Simulation summary

When a C substitutional on Al (C_Al) in Al1 Sb1 ([defect] = 1×10²⁰ cm⁻³, q = +1, ignoring scattering from mobile carriers) is calculated with r²SCAN + T-matrix and Boltzmann transport (remark: this method missed its lab check on dopants that give free carriers; the defect's scattering is probably a little low), the avg. phonon-defect relaxation rate 1/τ_def (f = 0.5 THz) is 0.017 ns⁻¹, the avg. phonon-defect relaxation rate 1/τ_def (f = 1 THz) is 0.49 ns⁻¹, the avg. phonon-defect relaxation rate 1/τ_def (f = 1.5 THz) is 9.4 ns⁻¹, the avg. phonon-defect relaxation rate 1/τ_def (f = 2 THz) is 49 ns⁻¹ and the avg. phonon-defect relaxation rate 1/τ_def (f = 3 THz) is 89 ns⁻¹.

We ran PBEsol on HSE06 geometries on an Au substitutional on Hf (Au_Hf) in m-HfO2 (spin-1/2 center with charge -2 and roughly C1 symmetry) and found that its net spin magnetization summed over all Au sites is 0.49 electrons, its net spin magnetization summed over all Hf sites is 0.04 electrons and its net spin magnetization summed over all O sites is 0.47 electrons.

We ran RPBE//r²SCAN+rVV10 on the reaction 1/2 O2(g) → O(surface) on initially bare NiAl(110), after adsorbing 13.0 O per nm² (0.92 nm² cell) (remark: r2SCAN+rVV10 missed its lab check; a rebuilt layer, which a real surface needn't reach; r2SCAN+rVV10's magnetism here may be an artefact) and found that its ΔEr averaged over coverage from 0 to this value is -3.40 eV and its mean energy change of the reaction on going from 8.7 nm⁻² to this coverage is -3.83 eV.

When the etch step (*O)2SiF2 + HF(g) → (*O)SiF3 + *OH (HF breaking the Si-O back bond, with a neighbouring group of the surface as the proton's relay) on α-quartz SiO2(0001) with 9.7 geminal silanols per nm² (1.44 nm² cell) is calculated with HSE06-D3(BJ)//r²SCAN+rVV10 (remark: r2SCAN+rVV10 missed its lab check on barriers; a higher saddle may lie on the way; the saddle covers only a later part of the step; the saddle covers only part of the step), the reverse reaction barrier is 0.55 eV.

We ran LAK on r²SCAN geometries on an In atom (neighbours O at 2.11, 2.13, 2.16, 2.23 and 2.26 Å; nearest metal In at 3.24 Å; 2.22 Å from the defect) with the most spin in its sphere at an O vacancy (charge +1; the missing O was bonded to 4 In; nearest metals In at 2.2 Å, In at 2.3 Å, In at 2.3 Å, In at 2.4 Å and In at 3.6 Å) in amorphous In-Ga-O with In:Ga = 3:1 (remark: not checked against measurements; a learned potential made the glass; it may ionize in a larger cell; the isotropic part lacks core polarization; this form is never the stable one in HSE06) and found that its isotropic hyperfine parameter a for In-115 is 881 MHz, its smallest-magnitude eigenvalue of the In-115 hyperfine matrix is 848 MHz, its second-strongest principal hyperfine coupling to the indium-115 nucleus is 849 MHz and its largest-magnitude principal value of the ¹¹⁵In hyperfine tensor is 944 MHz.

When HfO2 (Pca2₁) doped with Ti at 6.25% of the cation sublattice ((001) film, -3% biaxial strain, Hf30Ti2O64 SQS cell, single domain, axis 1 = long axis, axis 3 ∥ P (fluorite reference)) is calculated with DFT-LDA (remark: not checked against measurements), the C44 is 98 GPa, the C55 is 115 GPa and the C66 is 168 GPa.

When the formation of CH2NC* and H* from adsorbed CH3NC on (010)-oriented ScSi with Sc/Si surface termination (Miller indices for c < a < b) is calculated with r²SCAN+rVV10//rev-vdW-DF2 (remark: the same calculation in rev-vdW-DF2 missed its lab check), the forward barrier Ea,fwd, referenced to the adsorbed reactant is 1.10 eV.

When gas-phase ligand exchange between WCl6 and SiH(CH3)3 to form WHCl5 and SiCl(CH3)3 is calculated with PBE0-D3(BJ)//ωB97X-D3(BJ) (remark: not checked against measurements; part of the path wasn't followed, so the barrier may be higher), the singlet TS enthalpy relative to isolated reactants (T = 298 K) is 49.9 kJ mol⁻¹.